r2SCAN meta-GGA gives N-doped amorphous Ga-Zn-O (one N_O, Ga:Zn = 1:2) (O site, originally CN = 3 with r(O–Ga) = 1.86, 1.87 Å and r(O–Zn) = 2.00 Å, E_C − E_F = 0, w.r.t. ½N2 and ½O2) (remark: a learned potential made the glass; not checked against measurements, and a related check on crystals missed; one site in one model) a formation energy in charge state +1 of 5.47 eV and a formation energy in charge state -1 of 3.50 eV.
rev-vdW-DF2 gives the band of the Si-H stretch of SiH bonded to Ge and two Si (one mode per cell) at the reacting site before the step H* + Cl* → HCl(g) (at the two atoms of one dimer (Si-H and Ge-Cl)) on otherwise clean Si(001)-2×1 (2.4 nm² cell) (remark: not checked against measurements) an IR band intensity per simulation cell (electric field along the surface normal) of 10 km/mol.
PBEsol (partly with r2SCAN force constants) + T-matrix and Boltzmann transport predicts that C substituting for Al in zinc-blende AlSb (charge state +1, free-carrier scattering neglected, defect concentration 1 × 10²⁰ cm⁻³) (remark: the same calculation in r2SCAN missed its lab check on dopants that give free carriers; the defect's scattering is probably a little low) has a phonon thermal conductivity at 300 K with mean free paths limited to 20 nm by boundary scattering of 3.42 W/m-K, a phonon thermal conductivity at 300 K with mean free paths limited to 100 nm by boundary scattering of 6.90 W/m-K and a phonon thermal conductivity at 300 K with mean free paths limited to 1000 nm by boundary scattering of 14.2 W/m-K.
transition-state theory on HSE06-D3(BJ)//r2SCAN+rVV10 gives the reaction N-H* + Mo(NtBu)2(NMe2)2 → N-Mo(NtBu)2(NMe2)* + HNMe2 (Mo(NtBu)2(NMe2)2 = bis(tert-butylimido)bis(dimethylamido)molybdenum) at a full inhibitor layer of acetic acid (bound by AcOH + NH2* → C2H3O2* + NH3; 4.3 per nm²), less one molecule per cell, on amorphous Si3N4 with 4.3 NH2 and 4.3 NH per nm² (1.16 nm² cell, gas at 10 Pa) (remark: not checked against measurements; an unconfirmed saddle; its edge-sharing tetrahedra may be unusually reactive; one patch of a glass that a learned potential made; the separated products may be too high; the slab has a lower form; with estimated vibrations) a log10 of the site-normalised net rate (s⁻¹) at 150 °C, parallel reactions not considered of -15.9, a log10 of the site-normalised net rate (s⁻¹) at 250 °C, parallel reactions not considered of -14.1 and a log10 of the site-normalised net rate (s⁻¹) at 350 °C, parallel reactions not considered of -12.9.
TASK on r2SCAN+rVV10 geometries gives a short-circuited Pt(001)/PbTiO3(001)/Pt(001) capacitor with a tetragonal P4mm film (TiO2-terminated film of 17 cation planes under -1% biaxial strain, fcc Pt electrodes coherently strained to the film, sharp interfaces, monodomain) (remark: the same calculation in r2SCAN+rVV10 missed its lab check; includes any change in the interface's bonding) a Φ_n(P away from electrode) − Φ_n(P toward electrode) of 0.10 eV.
HSE06 on r2SCAN geometries gives an O atom (neighbours Zn at 1.86 Å (which has 4 O), Zn at 1.91 Å (4 O), Zn at 1.98 Å (4 O); 3.08 Å from the defect) at an O vacancy holding one H (charge +1; as H on metal; the missing O was bonded to 1 In and 3 Zn; nearest metals Zn at 1.9 Å, In at 2.1 Å, Zn at 2.3 Å, Zn at 2.8 Å and Zn at 3.2 Å) in amorphous InZnO_x (In/Zn = 1/3) (remark: such values missed their lab check; a learned potential made the glass) a ¹⁷O C_Q of -4.15 MHz and an asymmetry parameter of the nuclear quadrupole interaction of 0.80.
ωB97M-V/SMD//B3LYP-D4 with no outer waters predicts that the aqueous [SiF4(OH)]⁻ ion (triangular bipyramid, multiplicity 1) has a HOMO eigenvalue of -11.785 eV, a LUMO energy (may be a diffuse state) of 0.856 eV, a solvation energy ΔE_solv in implicit solvent of -237.4 kJ/mol and a dipole moment in the center-of-mass frame of 2.30 D.
transition-state theory on r2SCAN+rVV10 (no better than guessing on published processes) predicts that the initial uptake of SiH2Cl2 with no inhibitor on Ge(100)-(2×1), with one H on each dimer atom versus amorphous Al2O3 with 7.2 OH per nm² (precursor at 10 Pa) (remark: this method missed its lab check on sticking probabilities; first steps on ideal surfaces, not a film's selectivity; one patch of a glass that a learned potential made; the limits are for a further step that takes 1 s or no time; the slab has a lower form; this approach missed its lab check on selectivity; uptake on Al2O3 may be too high) has a lower-bound log10 uptake selectivity (rate on H-terminated Ge over rate on Al2O3) at 400 °C of -14.0, a lower-bound log10 uptake selectivity (rate on H-terminated Ge over rate on Al2O3) at 500 °C of -12.5, a lower-bound log10 uptake selectivity (rate on H-terminated Ge over rate on Al2O3) at 600 °C of -11.2, an upper limit of the log10 uptake rate ratio, H-terminated Ge vs. Al2O3, at 400 °C of -12.0, an upper limit of the log10 uptake rate ratio, H-terminated Ge vs. Al2O3, at 500 °C of -10.7 and an upper limit of the log10 uptake rate ratio, H-terminated Ge vs. Al2O3, at 600 °C of -9.6.
B3LYP-D4/C-PCM predicts that the second transition state in the aqueous cleavage of the B-O bond of B(OH)2-OSi(OH)3 (a cluster model of borosilicate glass) by HF with H3PO4 (3 further explicit waters, etchant at 1 mol/L, its parts already together, associative path; at this point: H transfer) has an internuclear distance of the scissile B–O bond to the leaving group of 1.557 Å and an imag. freq. (abs. value) of 379 cm⁻¹.
r2SCAN-D4//PBE0-D3(BJ) predicts that the gas-phase reaction SiMe3(StBu) → SiMe3(SH) + Me2C=CH2 (remark: not checked against measurements) has an enthalpy of activation at 298 K (one step) of 197.2 kJ/mol.
HSE06-D3(BJ)//r2SCAN+rVV10 predicts that the reaction CoCp2 → C10H9Co* + H* (by C-H scission; CoCp2 = bis(cyclopentadienyl)cobalt) on Cu2O(100) with a bridging OH density of 5.6 nm⁻², as a model of the native oxide on Cu (1.43 nm² surface unit cell) (remark: not checked against measurements) has an E(adsorbed products) − E(separated reactants), with the surface annealed of -0.85 eV.
DD-RSH-CAM predicts that F substituting for O in A-La2O3 (Wyckoff 1a site, coordinated by 6 La and 6 O, mean neighbour distance 2.94 Å) (remark: this charge state isn't settled) has a closest fluorine–lanthanum distance, charge state -1 of 2.78 Å and a displacement of F from the lattice site in charge state -1 of 0.00 Å.
RPBE//rev-vdW-DF2 gives NO adsorbed on Ru/Si-terminated CsCl-type RuSi(110) (remark: the same calculation in rev-vdW-DF2 missed its lab check on binding energies) a Gibbs free energy change on adsorption (harmonic) at 200 °C and 10 Pa of -0.38 eV, a Gibbs free energy change on adsorption (harmonic) at 300 °C and 10 Pa of -0.14 eV and a Gibbs free energy change on adsorption (harmonic) at 400 °C and 10 Pa of 0.09 eV.
PBEsol ΔSCF on r2SCAN+rVV10 geometries predicts that an O atom (in ClMoO2; bonded to Mo) of the adsorbed product of the step O-H* + MoO2Cl2 → O-MoO2Cl* + HCl on hydroxylated monoclinic ZrO2(001) surface (7.5 bridging OH/nm²) (adsorption density 0.93 nm⁻²) (remark: its lab check passed, but had no case like this; the product may have lower forms) has a binding energy E_b of the oxygen 1s level with respect to the vacuum level of the surface without adsorbates (calibrated to one measured line) of 535.61 eV and an O 1s binding energy shift relative to the substrate peak of 0.48 eV.
vdW-DF2 gives SF4 adsorbed on bare Co(0001) (coverage 1.19 per nm², reacted: split into SF2 (on Co) and 2 × F (on Co), 2 S-F bonds opened) (remark: the same calculation in r2SCAN+rVV10 missed its lab check; other products may be lower) a reactive adsorption energy relative to the gas-phase molecule (negative = exothermic) of -3.27 eV.
r2SCAN+rVV10 predicts that the reaction Si-Si + HCl → Si-Cl + H-Si of one molecule with one Si-Si bond in amorphous SiC:H with a hydrogen content of 42 at.% (simulation cell Si40C44H60) (at one 2.39 Å bond picked as typical, with the attacked Si bonded to 2 C and 2 Si, and the leaving Si to 1 H, 2 C and 1 Si at angles of 98°, 116° and 116° to the bond, in the product) (remark: the glass is a bond-switching model) has an internuclear distance r(Si–Si), attacked atom to leaving atom of 3.61 Å, an interatomic distance from the attacked Si center to the Cl of the reacting molecule of 2.11 Å, a distance between the Cl of the molecule and the transferred H of 2.49 Å and a Si···H distance (leaving atom to transferred atom) of 1.47 Å.
harmonic transition-state theory on rev-vdW-DF2 predicts that the reaction MoO2I2* → MoOI2* + O* on Mo(110) precovered with 23.2 B per nm² (1.12 nm² cell) (remark: this method missed its lab check on clean surfaces' barriers; the path may rise further; only an estimate, as no saddle converged; may be too fast, as any rise to the separated fragments isn't counted) has a log10 k_fwd (s⁻¹) at 200 °C of 10.4, a log10 k_fwd (s⁻¹) at 300 °C of 10.7, a log10 k_fwd (s⁻¹) at 400 °C of 10.9 and a log10 of the reaction probability per gas-surface collision at 300 °C of 0.0.
binary-encounter-Bethe (BEB) theory on Hartree-Fock orbitals with an ωB97M-V threshold predicts that gaseous PtO(OH)2 (name: dihydroxooxoplatinum) (remark: not checked against measurements; Hartree-Fock's electronic state may differ from DFT's) has a total ionisation cross section σ_ion for 10 eV electrons of 0.0277 Å², a total ionisation cross section σ_ion for 12 eV electrons of 0.194 Å², a total ionisation cross section σ_ion for 15 eV electrons of 0.734 Å², a total ionisation cross section σ_ion for 20 eV electrons of 2.32 Å², a total ionisation cross section σ_ion for 30 eV electrons of 5.33 Å² and a total ionisation cross section σ_ion for 50 eV electrons of 8.23 Å².
HSE06 (partly with r2SCAN force constants) + T-matrix and Boltzmann transport predicts that H substituting for C in 3C-SiC (relaxed off-site H, interstitial–vacancy-like configuration, defect charge +1, excluding scattering by free electrons and holes) (remark: the same calculation in r2SCAN missed its lab check on dopants that give free carriers; the defect's scattering is probably a little low; may not be converged in the phonon mesh; from a small supercell, whose images affect the defect strongly) has a defect concentration giving Δκ_L/κ_L,0 = −10% at 300 K of 2.2e+18 cm^-3 and a defect concentration giving Δκ_L/κ_L,0 = −50% at 300 K of 3.7e+19 cm^-3.
RPBE//r2SCAN+rVV10 predicts that the reaction Al* + 3 F* + TMEDA(g) → Al vacancy + AlF3(TMEDA)(g) (TMEDA = tetramethylethylenediamine) at a top Al atom (originally bonded to 3 F and 3 O) on fluorinated α-Al2O3(0001), with 10.2 F per nm² (in a rebuilt form of the surface, 1.37 nm² cell) (remark: not checked against measurements; the starting site has a lower form; the surface has many rebuilt forms, and lower ones may exist) has an overall energy of reaction per atom etched of 1.52 eV.
r2SCAN meta-GGA gives an In atom (with a share of the trapped electrons; neighbours O at 2.16, 2.17, 2.19 and 2.23 Å; nearest metal In at 2.81 Å; 1.52 Å from the defect) at an O vacancy (charge 0; the missing O was bonded to 3 In and 1 Zn; nearest metals In at 1.5 Å, In at 2.0 Å, In at 2.4 Å, Zn at 2.5 Å and Zn at 3.1 Å) in amorphous InGaZnO4 (remark: such values missed their lab check, which had only other elements; a learned potential made the glass; the sign means little, as η is near 1) a ¹¹⁵In quadrupolar coupling constant C_Q of -102 MHz and an asymmetry parameter of the nuclear quadrupole interaction of 0.91.
r2SCAN meta-GGA predicts that Co migration by the interstitial mechanism in Ta (space group Im-3m) has a Bader charge on Co in the most stable configuration of -1.32 e, a magnetic moment of Co in the lowest-energy state of 0.0 μ_B, a defect relaxation volume in the ground state of 16.3 Å^3 and a d_min(Co-Ta) in the lowest-energy configuration of 2.19 Å.
ωB97X-D3(BJ) predicts that gaseous ReO2(NH2) (name: amidodioxorhenium) has a zero-point energy of 0.877 eV, a min. harmonic vib. freq. of 155 cm⁻¹ and a highest harmonic frequency of 3670 cm⁻¹.
r2SCAN meta-GGA gives a Ga atom (bonded to 4 O; 2.44 Å from the defect) at an O vacancy holding one H (charge -1; as H on metal; the missing O was bonded to 2 In and 2 Ga; nearest metals In at 1.5 Å, Zn at 1.7 Å, In at 2.3 Å, Ga at 2.8 Å and Ga at 3.7 Å) in amorphous In-Ga-Zn-O (In:Ga:Zn = 4:2:3) (remark: not checked against measurements; a learned potential made the glass; metals trap two of the electrons, and in HSE06 such forms are almost never as stable as charge +1; without the cell's charged background, about 0.2 eV higher per unit of positive charge; with the core hole its sign may differ) an initial-state Ga 1s core-level binding energy shift relative to the Ga average in the defect-free film of 0.14 eV and an initial-state gallium 1s core-electron binding energy minus that of the same atom without the defect of 0.01 eV.
ωB97M-V//ωB97X-D3(BJ) predicts that gaseous In(OiPr)2 (name: diisopropoxoindium) has an anion relaxation energy (E_relaxed − E_neutral geometry) of -0.68 eV.
r2SCAN meta-GGA predicts that an isolated 1.02 nm thick (100) slab of Al3Sc (space group Pm-3m) (5-atomic-layer slab, Al termination on both surfaces, ordered F overlayer adsorbed on the upper one at a coverage of 6 atoms/nm², 300 K, current ∥ [010]) (remark: not checked against measurements) has a ballistic conductance per unit width at E − E_F = -0.2 eV of 6.21 G₀/nm, a ballistic conductance per unit width at E − E_F = -0.1 eV of 5.75 G₀/nm, a ballistic conductance per unit width at E − E_F = +0.1 eV of 4.92 G₀/nm and a ballistic conductance per unit width at E − E_F = +0.2 eV of 5.66 G₀/nm.
HSE06 hybrid DFT predicts that polar orthorhombic (Pca21) HfO2 with Zr on 25% of the cation sites, with the dopants filling adjacent cation planes in turn, normal to the polar phase's c axis (stress-free, Hf24Zr8O64 cell, single domain, axis 1 the long one and 3 along the polarization as counted from fluorite) (remark: not checked against measurements) has an elastic constant C11 of 378 GPa, an elastic constant C22 of 420 GPa, an elastic constant C33 of 411 GPa, an elastic constant C23 of 133 GPa, an elastic constant C13 of 107 GPa and an elastic constant C12 of 144 GPa.
GGA-PBEsol gives random substitution of silicon by boron in NiSi2 (space group Fm-3m) (18% of Si sites, equivalent to 12.1 per 100 total lattice sites) an RMS atomic displacement from lattice sites of 0.18 Å and a largest principal strain against the perfect crystal at equal volume (in any cell, uncertain by up to 2 points) of 1.1 %.
r2SCAN+rVV10//rev-vdW-DF2 gives the reaction Ru(cyclo[C(C(CH3)2)CHCHC(CH3)CHCH])(chd)* → Ru(chd)* + cyclo[C(C(CH3)2)CHCHC(CH3)CHCH]* on Ru(0001) (chd: 1,3-cyclohexadiene) (remark: the same calculation in rev-vdW-DF2 missed its lab check; a bond is so stretched that an adsorbate may be little more than its pieces; the path may not begin at the reactant's pose; no saddle was found on the path) an E_a along the proposed path (from the adsorbed reactant) of 0.00 eV.
ωB97M-V/SMD//B3LYP-D4 gives the aqueous cleavage of the Ge-H bond of Ge(GeH3)3-H (a cluster model of germanium) by F⁻ (3 further explicit waters, etchant at 1 mol/L, direct path with no adduct) (remark: this method missed its lab check; the change with temperature is unreliable; ωB97M-V's barriers for Ge and SiGe are far above those from measured etch rates) a ΔG‡(80 °C, largest rise from reactants or any earlier minimum) of 188.6 kJ/mol and a log10 of the per-bond transition state theory rate in s⁻¹ at 80 °C in 1 M etchant of -15.0.
GGA-PBEsol predicts that a Pt interstitial defect in zinc-blende SiGe (space group F-43m) (ordered phase of the alloy, lowest-energy point on the hopping path) (remark: not checked against measurements) has a relaxation volume in charge state 0 of 14.8 Å^3.
ωB97M-V//ωB97X-D3(BJ) predicts that the gas-phase dissociation GaH3(AsH3)⁻ (in loosely held pieces) → GaH3⁻ + AsH3 (remark: not checked against measurements) has a fragmentation energy at 0 K of 0.59 eV.